## CoPt2Ni3, (100)-oriented film, thickness ≈ 13 Å, indices referred to the ordered cell, Pd substituted for the outermost Pt
PBE+rVV10L results
net moment: 0.78 μB per atom

## (11-20) In5PAs2Sb2 surface (R3m, no. 160), d_slab = 8.9 Å
LDA results
electron affinity: 4.24 eV